Task: estimate the r²SCAN result for an O atom (bonded to 1 In, 1 Ga and 2 Zn; 3.13 Å from the defect) at an O vacancy holding one H (charge +1; as H on metal; the missing O was bonded to 1 In and 2 Zn; nearest metals Zn at 1.8 Å, In at 2.2 Å, Zn at 2.3 Å, In at 2.8 Å and Ga at 3.1 Å) in InGaZnO4 (amorphous, quench rate = 270 K/ps) (remark: not checked against measurements; a learned potential made the glass; includes a lasting rearrangement of the glass; without the cell's charged background, about 0.2 eV higher per unit of positive charge; with the core hole its sign may differ).
Answer: initial-state oxygen 1s core-electron binding energy minus its mean value in the film without defects -0.23 eV and defect-induced initial-state shift in the O 1s binding energy of the same atom -0.26 eV

Q: What does r²SCAN give for an O atom (bonded to 3 Ga; 2.45 Å from the defect) at interstitial H (charge +1; as a hydroxyl; nearest metals Ga at 2.5 Å, In at 2.7 Å, Zn at 2.7 Å, In at 2.9 Å and Ga at 2.9 Å) in amorphous In-Ga-Zn oxide (In:Ga:Zn = 1:2:1) (remark: not checked against measurements; a learned potential made the glass; without the cell's charged background, about 0.2 eV higher per unit of positive charge; with the core hole its sign may differ)?
A: The initial-state oxygen 1s core-electron binding energy minus its mean value in the film without defects is 0.28 eV and the defect-induced initial-state shift in the O 1s binding energy of the same atom is -0.09 eV.

Q: What does r²SCAN give for an O atom (bonded to 3 In and 1 Zn; 3.80 Å from the defect) at interstitial H (charge -1; as a hydroxyl; nearest metals Ga at 2.3 Å, In at 2.4 Å, In at 2.6 Å, Zn at 2.7 Å and In at 2.9 Å) in amorphous multicomponent oxide with In, Ga and Zn cations in a mole ratio of 2:1:2 (remark: not checked against measurements; a learned potential made the glass; metals trap two of the electrons, and in HSE06 such forms are almost never as stable as charge +1; without the cell's charged background, about 0.2 eV higher per unit of positive charge; with the core hole its sign may differ)?
A: The initial-state oxygen 1s core-electron binding energy minus its mean value in the film without defects is -0.07 eV and the defect-induced initial-state shift in the O 1s binding energy of the same atom is -0.12 eV.

Q: What does r²SCAN give for an O atom (bonded to 1 In, 1 Ga and 1 Zn; to 2 In, 1 Ga and 1 Zn without the defect; 3.04 Å from the defect) at an O vacancy holding two H (charge 0; as two H on metals; the missing O was bonded to 1 Ga and 2 Zn; nearest metals Zn at 1.8 Å, Zn at 1.9 Å, Ga at 2.4 Å, Zn at 3.3 Å and Ga at 3.3 Å) in amorphous multicomponent oxide with In, Ga and Zn cations in a mole ratio of 1:1:4 (remark: not checked against measurements; a learned potential made the glass; with the core hole its sign may differ)?
A: The initial-state oxygen 1s core-electron binding energy minus its mean value in the film without defects is 0.46 eV and the defect-induced initial-state shift in the O 1s binding energy of the same atom is 0.18 eV.

Q: What does r²SCAN give for an O atom (bonded to 1 In and 2 Ga; 3.90 Å from the defect) at interstitial H (charge -1; as a hydroxyl; nearest metals Ga at 2.5 Å, In at 2.6 Å, Ga at 2.7 Å, Ga at 3.0 Å and Ga at 3.1 Å) in amorphous In-Ga oxide (In:Ga = 1:5) (remark: not checked against measurements; a learned potential made the glass; metals trap two of the electrons, and in HSE06 such forms are almost never as stable as charge +1; without the cell's charged background, about 0.2 eV higher per unit of positive charge; with the core hole its sign may differ)?
A: The initial-state oxygen 1s core-electron binding energy minus its mean value in the film without defects is -0.33 eV and the defect-induced initial-state shift in the O 1s binding energy of the same atom is -0.25 eV.

Q: What does r²SCAN give for an O atom (bonded to 4 In; 2.96 Å from the defect) at interstitial H (charge -1; as H on metal; nearest metals In at 1.8 Å, In at 1.9 Å, In at 3.2 Å, In at 3.3 Å and In at 3.4 Å) in In2O3 in the amorphous phase (remark: not checked against measurements; a learned potential made the glass; usually not the lowest form at this charge; includes a lasting rearrangement of the glass; without the cell's charged background, about 0.2 eV higher per unit of positive charge; with the core hole its sign may differ)?
A: The initial-state oxygen 1s core-electron binding energy minus its mean value in the film without defects is 0.37 eV and the defect-induced initial-state shift in the O 1s binding energy of the same atom is 0.16 eV.

Task: estimate the r²SCAN result for an O atom (bonded to 2 Ga and 1 Zn; 3.19 Å from the defect) at interstitial H (charge -1; as a hydroxyl; nearest metals Ga at 2.5 Å, In at 2.7 Å, Ga at 2.8 Å, In at 3.0 Å and Zn at 3.1 Å) in amorphous multicomponent oxide with In, Ga and Zn cations in a mole ratio of 1:1:2 (remark: not checked against measurements; a learned potential made the glass; the structure isn't a minimum in HSE06; metals trap two of the electrons, and in HSE06 such forms are almost never as stable as charge +1; includes a lasting rearrangement of the glass; without the cell's charged background, about 0.2 eV higher per unit of positive charge; with the core hole its sign may differ).
Answer: initial-state oxygen 1s core-electron binding energy minus its mean value in the film without defects 0.17 eV and defect-induced initial-state shift in the O 1s binding energy of the same atom -0.03 eV

Q: What does r²SCAN give for an O atom (bonded to 2 Ga and 1 Zn; 2.79 Å from the defect) at interstitial H (charge -1; as H on metal; nearest metals Zn at 1.7 Å, Zn at 2.1 Å, Ga at 2.5 Å, In at 3.2 Å and Zn at 3.4 Å) in amorphous multicomponent oxide with In, Ga and Zn cations in a mole ratio of 1:3:2 (remark: not checked against measurements; a learned potential made the glass; usually not the lowest form at this charge; without the cell's charged background, about 0.2 eV higher per unit of positive charge; with the core hole its sign may differ)?
A: The initial-state oxygen 1s core-electron binding energy minus its mean value in the film without defects is -0.30 eV and the defect-induced initial-state shift in the O 1s binding energy of the same atom is -0.02 eV.